Relaxed structures from a DFT study of N on O's site near the interface of amorphous HfO2 on amorphous InGaZn4O7

They can include metastable forms and reference structures, such as a clean host or a free molecule. Learned potentials proposed many of the starting structures, and made any amorphous part.

A periodic cell (Ga11Hf40In11NO156Zn44, charge +3), relaxed in HSE06:
263
Lattice="11 0 0 0 11 0 0 0 26.5684" pbc="T T T"
O 2.95 6.616 0.555
N 5.003 8.419 0.581
O 0.159 7.298 0.652
O 6.395 8.636 0.697
In 1.442 2.502 0.862
Zn 2.009 8.284 0.925
O 9.441 9.483 0.947
Zn 10.852 10.891 0.921
Zn 7.368 6.868 1.103
O 1.71 10.1 1.146
O 6.027 5.497 1.33
Zn 5.843 1.837 1.444
O 1.365 4.496 1.383
O 5.28 10.988 1.455
In 7.591 10.381 1.674
Zn 4.294 6.14 1.912
O 4.445 8.233 1.864
O 10.739 1.61 1.997
Zn 3.358 10.905 1.966
Zn 10.045 7.955 2.244
O 7.661 1.326 2.442
O 2.584 1.715 2.442
O 5.283 3.23 2.603
O 8.364 7.157 2.729
Ga 9.166 2.29 2.818
O 8.726 4.046 2.781
Zn 6.765 4.399 2.782
Zn 1.364 5.203 3.115
O 3.338 5.585 3.521
Zn 5.27 8.795 3.508
O 6.937 9.809 3.646
Zn 0.913 1.783 3.653
In 3.62 3.157 3.676
O 0.014 6.455 3.701
O 4.003 10.389 3.906
O 10.221 9.139 3.968
In 8.899 5.694 4.156
Zn 5.748 0.351 4.302
O 1.659 3.52 4.302
O 9.933 1.824 4.523
O 2.132 8.283 4.516
O 6.913 4.971 4.676
Zn 8.246 8.834 4.74
Ga 0.341 7.896 4.797
Zn 10.168 10.916 4.786
Ga 3.283 6.805 4.925
O 4.929 2.067 5.037
O 1.286 0.281 5.068
O 4.938 7.616 5.102
Ga 2.698 9.976 5.109
Zn 6.256 3.413 5.527
O 8.202 7.18 5.709
Zn 0.926 4.586 5.806
O 9.955 4.905 5.85
Zn 9.496 3.007 6.112
O 8.879 10.308 6.122
Zn 6.381 6.291 6.191
O 2.341 5.904 6.256
O 5.987 10.794 6.295
Ga 1.182 1.329 6.635
O 0.039 7.836 6.598
O 7.706 2.346 6.705
Zn 5.213 8.963 6.657
Zn 4.653 1.233 6.775
O 3.31 9.578 6.803
Ga 7.646 0.439 6.916
O 0.45 2.976 6.898
O 5.346 4.566 6.946
In 9.414 6.497 7.315
O 2.826 1.123 7.417
Zn 10.248 9.506 7.491
Zn 3.655 5.181 7.609
O 0.033 0.325 7.666
O 5.873 7.585 7.845
Zn 1.496 7.285 7.969
O 7.821 5.301 8.079
In 6.575 3.594 8.441
Ga 2.651 10.388 8.433
O 5.255 1.941 8.509
O 7.639 0.148 8.717
Zn 0.666 3.892 8.697
O 10.954 5.751 8.662
O 9.301 8.308 8.741
O 3.2 6.759 8.806
O 1.308 9.119 8.785
O 2.619 4.049 8.96
Zn 3.328 2.259 9.219
Zn 4.503 8.149 9.325
Ga 0.24 0.932 9.404
In 6.831 6.431 9.482
O 4.2 10.116 9.521
Zn 5.779 0.379 9.571
O 2.036 0.679 9.818
O 10.725 2.609 9.796
O 5.382 4.93 10.022
In 7.986 9.432 9.961
O 7.376 3.148 10.425
Ga 10.382 6.014 10.413
O 10.073 10.902 10.352
Zn 8.249 1.413 10.5
In 3.322 5.46 10.483
O 6.309 8.169 10.495
In 0.131 9.07 10.535
O 8.534 6.177 10.821
O 6.988 0.019 11.127
O 4.069 2.083 11.061
O 0.653 7.156 11.058
Zn 5.582 3.363 11.376
O 3.889 7.269 11.487
In 3.406 10.978 11.525
Zn 8.509 4.327 11.579
O 10.526 4.618 11.64
O 9.163 8.905 11.619
Zn 10.829 2.686 11.761
O 1.659 9.823 11.963
O 2.428 4.699 12.193
Zn 2.236 7.961 12.176
Ga 5.399 8.055 12.203
O 9.143 1.674 12.308
Zn 9.515 10.739 12.323
Zn 2.782 2.684 12.433
Zn 8.447 7.367 12.544
O 4.838 9.755 12.514
O 1.055 1.866 12.978
Zn 6.418 10.866 12.992
Zn 0.565 5.533 13.095
O 5.177 4.033 13.186
O 6.59 7.108 13.231
O 3.805 0.894 13.469
O 8.237 4.178 13.504
O 6.609 1.676 13.819
Zn 3.517 4.972 13.828
O 1.531 7.177 13.759
Zn 1.135 10.919 13.762
Ga 8.327 2.365 13.879
Zn 6.539 5.165 13.874
O 9.699 6.695 13.867
O 10.29 10.041 13.926
Zn 10.861 8.188 14.341
O 7.213 9.637 14.304
O 2.969 3.127 14.438
O 10.943 4.313 14.638
Zn 4.128 10.252 14.641
Hf 4.853 2.22 14.721
O 4.547 8.253 14.811
O 2.227 9.752 14.942
Hf 1.111 2.707 15.014
O 9.38 1.611 15.184
Hf 9.307 5.326 15.358
Hf 8.803 10.358 15.403
O 3.099 5.761 15.519
O 7.279 5.971 15.509
Hf 2.635 7.737 15.469
Hf 6.523 7.922 15.487
O 1.017 0.88 15.642
O 4.829 0.69 16.042
O 5.08 3.773 16.056
O 8.532 8.38 16.098
O 8.204 3.827 16.21
O 0.686 7.963 16.174
O 7.61 0.498 16.567
O 10.299 10.035 16.657
O 1.812 3.327 16.825
Hf 1.361 10.296 16.913
O 5.432 6.58 17.024
O 5.959 9.112 17.041
Hf 8.78 2.131 17.204
Hf 3.385 4.611 17.183
O 9.845 6.067 17.151
O 2.941 8.783 17.242
Hf 6.593 4.751 17.343
Hf 10.12 8.079 17.465
Hf 5.91 0.079 17.688
O 1.972 0.724 18.131
O 10.261 3.539 18.057
Hf 4.54 7.947 18.193
O 10.161 1.07 18.322
O 7.264 2.848 18.303
O 3.017 6.237 18.351
Hf 0.919 2.318 18.538
O 4.915 4.263 18.52
O 7.688 5.779 18.716
O 0.353 9.424 18.682
O 8.787 8.679 18.946
O 7.506 0.252 19.044
O 4.751 9.904 18.964
O 5.122 1.502 19.234
O 2.349 3.812 19.209
Hf 9.534 5.101 19.179
O 0.358 6.909 19.412
Hf 9.393 10.625 19.581
O 5.694 7.479 19.863
Hf 4.207 3.228 20.102
Hf 1.904 5.711 20.067
Hf 7.211 1.988 20.275
Hf 7.699 7.754 20.346
O 8.645 3.63 20.382
Hf 1.065 8.754 20.403
O 0.633 2.005 20.552
O 2.787 7.586 20.644
O 2.403 10.293 20.64
Hf 4.35 10.977 20.552
O 10.947 4.688 20.736
O 8.974 1.123 20.861
O 8.996 6.412 20.912
O 5.914 3.393 21.128
O 10.884 10.334 21.097
O 3.331 1.667 21.196
O 3.595 5.009 21.192
O 8.389 9.521 21.338
O 6.174 0.513 21.428
Hf 9.994 2.725 21.577
Hf 4.712 7.418 21.672
Hf 1.581 0.715 21.859
O 4.724 9.468 21.902
O 6.727 8.032 22.239
O 10.939 7.982 22.167
O 1.418 5.984 22.349
Hf 10.277 5.872 22.381
O 5.772 5.903 22.634
O 7.88 2.538 22.716
Hf 6.575 10.093 22.72
Hf 9.916 9.891 22.906
O 10.842 1.166 22.978
O 1.793 3.305 23.017
Hf 6.561 4.077 22.962
Hf 3.007 4.74 23.131
O 1.531 9.746 23.113
O 10.317 3.949 23.191
O 8.307 5.524 23.42
O 3.58 7.309 23.352
Hf 1.559 7.728 23.535
O 4.645 3.507 23.642
O 8.283 10.902 23.576
O 2.359 1 23.823
O 8.789 8.348 23.93
Hf 7.133 7.058 24.096
O 5.718 0.546 24.226
Hf 0.526 2.535 24.479
O 0.042 6.795 24.638
O 5.741 8.741 24.622
Hf 7.781 1.534 24.657
Hf 3.994 1.956 24.834
Zn 9.12 4.194 24.878
O 2.552 5.761 24.857
O 10.775 9.703 24.896
O 7.182 3.593 24.966
O 9.528 2.149 25.127
Hf 1.792 10.508 25.092
O 5.628 6.041 25.222
O 2.357 8.524 25.345
Hf 4.093 7.248 25.419
O 2.398 2.961 25.622
O 10.968 4.174 25.709
Hf 9.809 8.129 25.724
O 3.645 0.089 25.836
O 8.237 6.893 25.946
O 0.733 1.005 26.034
Hf 5.534 10.325 25.995
O 7.325 0.27 26.294
O 5.138 2.551 26.344
Zn 5.885 4.358 26.26
Hf 1.121 5.664 26.306

A periodic cell (Ga11Hf40In11NO156Zn44, charge +2, net moment 1 μB), relaxed in HSE06:
263
Lattice="11 0 0 0 11 0 0 0 26.5684" pbc="T T T"
N 4.946 8.503 0.222
O 10.958 7.172 0.593
O 2.908 6.542 0.679
O 6.183 8.592 0.697
In 1.429 2.433 0.89
O 9.447 9.489 0.949
Zn 10.992 10.738 1.038
Zn 7.346 6.876 1.112
O 6.091 5.429 1.31
Zn 5.433 1.866 1.352
O 1.274 4.422 1.433
O 1.846 9.928 1.387
O 5.3 10.99 1.412
Zn 2.659 8.264 1.619
In 7.619 10.473 1.654
Zn 4.362 5.921 1.995
O 10.778 1.489 2.082
Zn 3.411 10.92 2.097
Zn 10.052 7.928 2.204
O 2.655 1.737 2.459
O 5.314 3.208 2.617
Zn 6.885 4.262 2.704
O 8.391 7.092 2.71
O 7.697 1.191 2.817
O 8.834 3.959 2.756
Ga 9.223 2.2 2.942
O 4.027 7.657 2.894
Zn 1.392 5.082 3.187
O 3.386 5.298 3.617
O 6.97 9.688 3.563
Zn 0.979 1.746 3.695
O 0.09 6.44 3.692
Zn 5.333 8.748 3.655
In 3.669 3.15 3.785
O 10.24 9.117 3.944
O 4.116 10.431 3.986
In 8.996 5.644 4.121
Zn 5.975 0.412 4.22
O 1.66 3.444 4.412
O 10.028 1.811 4.625
O 7.024 4.885 4.596
O 2.146 8.343 4.603
Ga 3.439 6.877 4.694
Zn 8.291 8.795 4.691
Ga 0.376 7.893 4.791
Zn 10.215 10.888 4.779
O 5.014 2.073 5.036
O 1.344 0.264 5.09
Ga 2.784 9.999 5.166
O 5.074 7.539 5.426
Zn 6.358 3.376 5.524
O 8.256 7.155 5.684
Zn 1.014 4.652 5.875
O 10.017 4.93 5.864
Zn 6.48 6.18 6.033
O 8.883 10.312 6.09
Zn 9.585 3.033 6.168
O 2.414 6.051 6.186
O 6.053 10.835 6.254
Ga 1.211 1.357 6.625
O 0.086 7.881 6.598
Zn 4.712 1.236 6.748
O 7.769 2.397 6.718
Zn 5.321 8.99 6.82
Ga 7.689 0.48 6.913
O 0.517 3.01 6.943
O 5.364 4.599 6.877
O 3.33 9.5 6.884
In 9.444 6.537 7.339
O 2.877 1.11 7.367
Zn 10.246 9.551 7.413
Zn 3.685 5.279 7.532
O 0.037 0.362 7.643
Zn 1.94 7.66 7.606
O 7.653 5.507 8.024
In 6.568 3.692 8.436
O 6.248 8.304 8.373
O 5.243 2.039 8.466
Ga 2.683 10.474 8.473
O 7.664 0.241 8.714
Zn 0.648 3.905 8.735
O 10.723 5.606 8.723
O 9.361 8.393 8.744
O 3.429 6.902 8.758
O 1.379 9.179 8.783
O 2.615 4.167 8.916
Zn 3.327 2.367 9.187
Ga 0.238 0.951 9.395
Zn 5.747 0.555 9.606
In 6.766 6.494 9.615
Zn 4.569 8.312 9.648
O 4.188 10.256 9.615
O 2.04 0.816 9.78
O 10.673 2.613 9.8
In 7.694 9.364 9.813
O 5.351 4.954 10.03
In 10.894 8.983 10.294
O 10.088 10.927 10.339
Zn 8.28 1.381 10.408
O 7.365 3.148 10.4
In 3.301 5.57 10.438
Ga 10.308 5.959 10.455
O 8.467 6.134 10.871
O 6.233 8.067 10.89
O 4.066 2.14 11.025
O 0.545 7.18 11.027
O 6.928 0.039 11.078
Zn 5.571 3.39 11.362
In 3.339 0.045 11.53
O 8.983 8.91 11.488
Zn 8.471 4.286 11.613
O 3.754 7.343 11.565
O 10.494 4.592 11.697
Zn 10.782 2.65 11.756
O 1.579 9.926 11.93
Zn 2.045 8.064 12.105
O 2.434 4.737 12.156
Zn 9.45 10.671 12.231
O 9.1 1.64 12.285
Zn 2.772 2.734 12.412
Zn 8.305 7.42 12.517
Ga 5.19 8.039 12.56
O 4.75 9.833 12.594
Zn 6.417 10.842 12.932
O 1.045 1.911 12.975
Zn 0.598 5.495 13.07
O 5.167 4.025 13.188
O 3.741 1.01 13.443
O 6.535 7.043 13.387
O 8.22 4.136 13.541
O 1.454 7.18 13.711
Zn 1.058 10.914 13.696
O 6.575 1.647 13.803
Zn 3.515 5.012 13.801
Ga 8.298 2.311 13.855
Zn 6.53 5.114 13.941
O 9.569 6.699 13.863
O 10.216 10.016 13.872
Zn 10.766 8.159 14.286
O 7.179 9.604 14.265
O 2.958 3.198 14.45
O 10.957 4.324 14.636
O 4.509 8.172 14.619
Zn 4.083 10.301 14.572
Hf 4.833 2.243 14.691
O 2.211 9.769 14.893
Hf 1.119 2.716 14.998
O 9.331 1.569 15.18
Hf 9.296 5.299 15.333
Hf 2.579 7.746 15.388
Hf 8.749 10.347 15.362
O 3.072 5.782 15.508
Hf 6.518 7.864 15.489
O 0.974 0.878 15.598
O 7.278 5.921 15.591
O 4.779 0.696 16.008
O 5.098 3.797 16.051
O 0.64 7.965 16.11
O 8.471 8.369 16.096
O 8.209 3.801 16.23
O 7.549 0.484 16.538
O 10.251 10.02 16.613
O 1.816 3.319 16.827
Hf 1.313 10.291 16.855
O 5.401 6.581 16.999
O 5.849 9.117 16.958
O 9.825 6.047 17.134
Hf 8.75 2.093 17.2
Hf 3.377 4.624 17.169
O 2.9 8.759 17.172
Hf 6.594 4.731 17.349
Hf 10.095 8.06 17.431
Hf 5.856 0.069 17.651
O 1.943 0.695 18.088
O 10.257 3.518 18.054
Hf 4.481 7.933 18.158
O 10.149 1.045 18.297
O 7.246 2.861 18.304
O 2.995 6.23 18.355
Hf 0.909 2.3 18.515
O 4.901 4.263 18.514
O 0.328 9.395 18.629
O 7.686 5.842 18.757
O 8.754 8.655 18.902
O 7.488 0.262 18.999
O 4.744 9.875 18.958
O 5.091 1.484 19.211
O 2.338 3.795 19.211
Hf 9.568 5.092 19.177
O 0.332 6.87 19.36
Hf 9.361 10.6 19.555
O 5.615 7.4 19.813
Hf 4.191 3.216 20.094
Hf 1.869 5.682 20.079
Hf 7.662 7.607 20.212
Hf 7.202 1.976 20.263
O 8.643 3.628 20.361
Hf 1.055 8.746 20.356
O 0.631 1.998 20.528
O 2.404 10.276 20.614
Hf 4.358 10.953 20.556
O 10.953 4.672 20.723
O 2.742 7.567 20.668
O 8.967 1.115 20.826
O 9.006 6.379 20.919
O 10.879 10.33 21.046
O 5.907 3.383 21.115
O 3.333 1.646 21.195
O 3.589 5.007 21.18
O 8.388 9.496 21.282
O 6.171 0.507 21.412
Hf 9.991 2.721 21.559
Hf 4.699 7.371 21.65
Hf 1.567 0.703 21.828
O 4.754 9.414 21.878
O 6.751 7.935 22.095
O 10.965 7.971 22.083
O 1.397 5.947 22.344
Hf 10.247 5.882 22.431
O 5.77 5.882 22.643
Hf 6.718 9.979 22.574
O 7.904 2.538 22.688
O 10.838 1.165 22.947
Hf 6.558 4.065 22.949
Hf 9.957 9.848 22.873
O 1.812 3.288 23.04
Hf 2.994 4.757 23.132
O 1.496 9.742 23.062
O 10.327 3.935 23.176
O 8.301 5.5 23.449
O 3.564 7.178 23.362
Hf 1.552 7.722 23.476
O 8.311 10.872 23.538
O 4.632 3.541 23.621
O 2.327 0.97 23.795
O 8.871 8.262 23.799
Hf 7.122 7.095 24.056
O 5.709 0.758 24.269
O 6.134 8.989 24.408
Hf 0.516 2.514 24.486
Hf 7.797 1.513 24.598
O 0.032 6.779 24.551
Hf 3.955 1.966 24.766
Zn 9.112 4.163 24.869
O 2.499 5.64 24.94
O 10.781 9.676 24.855
O 7.162 3.565 24.951
O 9.542 2.128 25.122
Hf 1.811 10.461 25.058
O 5.609 6.156 25.225
O 2.365 8.49 25.26
Hf 3.893 7.102 25.502
O 2.301 2.882 25.629
O 10.923 4.172 25.706
Hf 9.819 8.111 25.686
O 3.655 0.085 25.777
O 8.137 7.042 25.928
Hf 5.575 10.375 25.859
O 0.757 0.87 26.109
Zn 5.884 4.413 26.189
O 7.351 0.326 26.303
O 4.941 2.723 26.319
Hf 1.042 5.642 26.402

A periodic cell (Ga11Hf40In11NO156Zn44, charge +2, net moment 1 μB), relaxed in HSE06:
263
Lattice="11 0 0 0 11 0 0 0 26.5684" pbc="T T T"
N 4.986 8.438 0.212
O 10.97 7.175 0.597
O 2.908 6.571 0.685
O 6.198 8.546 0.762
In 1.41 2.518 0.855
O 9.535 9.499 0.933
Zn 0.037 10.786 0.997
Zn 7.381 6.839 1.126
O 6.087 5.424 1.319
O 1.843 9.945 1.314
Zn 5.827 1.787 1.451
O 1.281 4.485 1.452
O 5.269 10.886 1.461
Zn 2.621 8.276 1.631
In 7.814 10.51 1.619
Zn 3.333 0.069 1.966
O 10.804 1.56 2.013
Zn 4.384 6 2.001
Zn 10.091 7.92 2.215
O 7.74 1.434 2.328
O 2.602 1.811 2.437
O 5.346 3.161 2.653
O 8.843 4.102 2.701
Zn 6.861 4.291 2.748
O 8.362 7.208 2.744
Ga 9.255 2.342 2.786
O 4.09 7.759 2.881
Zn 5.282 9.2 2.868
Zn 1.406 5.154 3.208
O 6.987 9.899 3.514
O 3.402 5.373 3.606
Zn 0.95 1.804 3.688
In 3.664 3.185 3.748
O 0.063 6.498 3.665
O 10.22 9.159 3.927
O 3.999 10.52 3.913
In 8.976 5.704 4.135
Zn 5.755 0.326 4.411
O 1.66 3.497 4.399
O 9.932 1.854 4.508
O 2.135 8.358 4.544
O 7.036 4.875 4.636
Zn 8.21 8.777 4.585
Ga 3.503 6.95 4.694
Zn 10.149 10.935 4.743
Ga 0.359 7.935 4.787
O 1.285 0.3 5.069
O 4.951 2.073 5.07
Ga 2.733 10.02 5.13
Zn 6.32 3.366 5.533
O 5.014 7.405 5.646
O 8.246 7.191 5.666
Zn 0.998 4.672 5.885
O 10.001 4.954 5.854
Zn 9.537 3.052 6.107
Zn 6.47 6.154 6.091
O 8.83 10.351 6.057
O 2.365 6.082 6.184
O 5.981 10.832 6.345
Ga 1.173 1.353 6.63
O 0.063 7.921 6.587
O 7.741 2.395 6.707
Zn 4.661 1.296 6.812
Zn 5.27 8.943 6.829
Ga 7.652 0.49 6.926
O 0.457 3.003 6.909
O 5.316 4.518 6.901
O 3.268 9.522 6.852
In 9.422 6.561 7.329
O 2.828 1.126 7.388
Zn 10.169 9.57 7.368
Zn 3.667 5.315 7.495
Zn 1.945 7.679 7.578
O 0.021 0.342 7.653
O 7.591 5.543 7.982
O 6.234 8.333 8.412
O 5.213 2.041 8.523
In 6.531 3.7 8.458
Ga 2.659 10.478 8.476
O 7.659 0.253 8.727
Zn 0.61 3.9 8.712
O 10.671 5.595 8.716
O 9.334 8.402 8.724
O 3.428 6.904 8.757
O 1.396 9.157 8.809
O 2.574 4.175 8.913
Zn 3.287 2.384 9.22
Ga 0.222 0.942 9.402
Zn 5.73 0.539 9.617
In 6.739 6.507 9.617
O 4.166 10.259 9.619
Zn 4.544 8.317 9.674
O 2.021 0.816 9.798
O 10.655 2.607 9.799
In 7.669 9.367 9.822
O 5.334 4.957 10.044
In 10.866 8.962 10.255
O 10.081 10.911 10.343
Zn 8.263 1.384 10.413
O 7.349 3.153 10.407
In 3.276 5.574 10.427
Ga 10.289 5.948 10.454
O 8.446 6.125 10.864
O 6.222 8.062 10.921
O 0.524 7.174 11.023
O 6.915 0.037 11.087
O 4.039 2.15 11.05
Zn 5.551 3.394 11.372
In 3.326 0.049 11.542
O 8.971 8.898 11.481
Zn 8.455 4.285 11.621
O 3.734 7.351 11.561
O 10.48 4.588 11.7
Zn 10.772 2.645 11.756
O 1.576 9.937 11.96
Zn 2.022 8.072 12.097
O 2.428 4.748 12.166
Zn 9.456 10.657 12.227
O 9.093 1.631 12.284
Zn 2.754 2.743 12.427
Zn 8.284 7.414 12.512
Ga 5.17 8.034 12.574
O 4.739 9.832 12.606
Zn 6.409 10.834 12.94
O 1.031 1.919 12.989
Zn 0.602 5.489 13.064
O 5.162 4.021 13.204
O 6.521 7.032 13.4
O 3.732 1.007 13.463
O 8.218 4.128 13.551
O 1.449 7.179 13.71
Zn 1.054 10.914 13.709
O 6.571 1.64 13.812
Zn 3.512 5.014 13.813
Ga 8.295 2.301 13.856
O 9.552 6.697 13.865
O 10.21 10.01 13.877
Zn 6.528 5.105 13.954
Zn 10.758 8.15 14.278
O 7.174 9.595 14.271
O 2.955 3.201 14.459
O 10.962 4.327 14.642
O 4.501 8.163 14.623
Zn 4.079 10.301 14.58
Hf 4.83 2.239 14.699
O 2.21 9.771 14.915
Hf 1.118 2.718 15.01
O 9.328 1.562 15.183
Hf 9.298 5.295 15.336
Hf 2.571 7.742 15.39
Hf 8.745 10.344 15.362
O 3.069 5.781 15.527
Hf 6.516 7.854 15.489
O 0.968 0.879 15.612
O 7.281 5.913 15.601
O 4.782 0.693 16.021
O 5.101 3.791 16.066
O 0.631 7.966 16.108
O 8.467 8.364 16.1
O 8.22 3.795 16.243
O 7.55 0.482 16.542
O 10.241 10.021 16.621
O 1.827 3.317 16.84
Hf 1.308 10.284 16.86
O 5.406 6.568 17.009
O 5.847 9.109 16.955
O 9.83 6.041 17.14
Hf 8.758 2.083 17.208
Hf 3.389 4.622 17.186
O 2.897 8.737 17.185
Hf 6.605 4.722 17.36
Hf 10.084 8.056 17.424
Hf 5.862 0.061 17.654
O 1.953 0.681 18.093
O 10.269 3.509 18.069
Hf 4.489 7.923 18.162
O 10.162 1.037 18.305
O 7.262 2.854 18.319
O 3.015 6.221 18.391
Hf 0.924 2.288 18.521
O 4.917 4.253 18.529
O 0.326 9.376 18.631
O 7.7 5.829 18.773
O 8.758 8.64 18.912
O 7.506 0.253 19.001
O 4.758 9.859 18.965
O 5.109 1.468 19.218
O 2.354 3.78 19.227
Hf 9.581 5.08 19.19
O 0.352 6.846 19.386
Hf 9.374 10.586 19.558
O 5.626 7.389 19.823
Hf 4.211 3.198 20.102
Hf 1.884 5.66 20.106
Hf 7.674 7.593 20.228
Hf 7.221 1.959 20.274
O 8.659 3.613 20.382
Hf 1.066 8.729 20.356
O 0.65 1.976 20.534
O 2.42 10.26 20.612
Hf 4.377 10.932 20.564
O 10.964 4.65 20.741
O 2.742 7.546 20.721
O 8.988 1.099 20.836
O 9.019 6.365 20.937
O 10.894 10.308 21.048
O 5.919 3.355 21.139
O 3.355 1.626 21.196
O 3.609 4.978 21.208
O 8.4 9.479 21.294
O 6.192 0.48 21.414
Hf 10.018 2.704 21.564
Hf 4.721 7.344 21.66
Hf 1.599 0.688 21.838
O 4.764 9.391 21.891
O 6.765 7.92 22.115
O 10.988 7.949 22.088
O 1.413 5.908 22.37
Hf 10.262 5.862 22.445
O 5.808 5.855 22.644
Hf 6.718 9.966 22.598
O 7.914 2.507 22.704
Hf 9.97 9.826 22.865
O 10.866 1.136 22.956
O 1.811 3.242 23.008
Hf 6.572 4.038 22.972
Hf 3.002 4.699 23.15
O 1.53 9.725 23.058
O 10.344 3.909 23.194
O 3.595 7.137 23.371
O 8.33 5.471 23.476
Hf 1.591 7.705 23.458
O 8.332 10.842 23.547
O 4.655 3.506 23.668
O 2.384 0.949 23.806
O 8.898 8.227 23.798
Hf 7.142 7.06 24.066
O 5.736 0.679 24.253
O 6.14 8.937 24.433
Hf 0.553 2.477 24.479
Hf 7.817 1.486 24.596
O 0.068 6.762 24.561
Hf 4.018 1.928 24.839
O 10.804 9.668 24.849
Zn 9.146 4.121 24.884
O 7.189 3.535 24.969
O 2.535 5.598 24.959
O 9.564 2.095 25.125
Hf 1.837 10.437 25.052
O 5.634 6.092 25.232
O 2.397 8.463 25.244
Hf 3.922 7.059 25.492
O 2.377 2.886 25.621
O 10.977 4.125 25.733
Hf 9.848 8.099 25.673
O 3.677 0.043 25.808
O 8.159 7.044 25.946
Hf 5.592 10.326 25.87
O 0.8 0.893 26.071
Zn 5.898 4.337 26.231
O 7.363 0.249 26.279
O 5.085 2.557 26.397
Hf 1.06 5.658 26.397
